compound  space group  case  method  remark  result  lab value
AlNi2Mo  Fm-3m  -  DFT-r2SCAN  -  density of states within about 0.2 eV of the Fermi energy 0.750 states/eV per atom; average Fermi velocity 3.472 10⁵ m/s; Hill shear modulus 51.52 GPa; E_Hill 143.2 GPa; c11 235.5 GPa; c12 205.4 GPa  -
ZrNbN2  P4/mmm  -  DFT-r2SCAN  -  density of states within about 0.2 eV of the Fermi energy 0.445 states/eV per atom  -
Pb2Pd  I4/mcm  under 1 GPa  DFT-PBE  -  density of states within about 0.2 eV of the Fermi energy 0.483 states/eV per atom  -
Au3CuSn4  P2/m  -  DFT-PBEsol  -  density of states within about 0.2 eV of the Fermi energy 0.333 states/eV per atom  -
GeSiCSn  R3m  -  DFT-r2SCAN  -  density of states within about 0.2 eV of the Fermi energy 0.355 states/eV per atom; average Fermi velocity 8.334 10⁵ m/s  -
Ni6PtFe  Fm-3m  -1.5% uniaxial strain parallel to [111]  DFT-PBEsol  -  density of states within about 0.2 eV of the Fermi energy 1.136 states/eV per atom; spin polarization around the Fermi energy -67.70 %; largest atomic spin magnetic moment 2.958 μ_B; strain energy 2.956 meV/atom; applied uniaxial stress (σ > 0 for tension) -5.619 GPa  -
ilmenite (FeTiO3)  -  +2% uniaxial strain parallel to [0001]  DFT-PBE  -  density of states within about 0.2 eV of the Fermi energy 0.418 states/eV per atom; spin polarization around the Fermi energy -100 %; largest atomic spin magnetic moment 3.498 μ_B  unstrained FeTiO3 (ilmenite, R-3): ordered moment 4 μB (for Fe)
PtTaSe4  P2/m  -  r²SCAN+rVV10  -  density of states within about 0.2 eV of the Fermi energy 0.510 states/eV per atom  -
Cd2Sc  P6/mmm  under 3 GPa  DFT-r2SCAN  -  density of states within about 0.2 eV of the Fermi energy 0.696 states/eV per atom; average Fermi velocity 5.154 10⁵ m/s  -
hcp iron  -  -  rSCAN  not the ground state; doubtful  density of states within about 0.2 eV of the Fermi energy 1.191 states/eV per atom; average Fermi velocity 3.669 10⁵ m/s  -
VMg7  Fm-3m  -  DFT-PBEsol  not the ground state  density of states within about 0.2 eV of the Fermi energy 0.760 states/eV per atom; spin polarization around the Fermi energy 9.91 %; largest atomic spin magnetic moment 2.379 μ_B  -
fcc tantalum metal  -  -  DFT-PBE  -  density of states within about 0.2 eV of the Fermi energy 1.227 states/eV per atom; average Fermi velocity 5.522 10⁵ m/s; ΔE vs. BCC 238.5 meV/atom  -
Ni2PtCoSi4  Pm  +2% uniaxial strain parallel to [001]  vdW-DF-cx  -  density of states within about 0.2 eV of the Fermi energy 0.283 states/eV per atom  -
L10 PdNi  -  -  DFT (LDA)  -  density of states within about 0.2 eV of the Fermi energy 1.702 states/eV per atom; average Fermi velocity 2.777 10⁵ m/s; spin polarization around the Fermi energy -64.69 %; largest atomic spin magnetic moment 0.695 μ_B  -
AlB3N2P2  P3m1  ε_biax = +2.4% in the (0001) plane, all other strains zero  GFN1-xTB (tight binding)  -  density of states within about 0.2 eV of the Fermi energy 0.185 states/eV per atom; strain energy 22.12 meV/atom; half-trace of the in-plane stress tensor (compression negative) 12.35 GPa  -
CuRu  Cmmm  -  DFT (LDA)  -  density of states within about 0.2 eV of the Fermi energy 1.244 states/eV per atom; average Fermi velocity 3.709 10⁵ m/s  -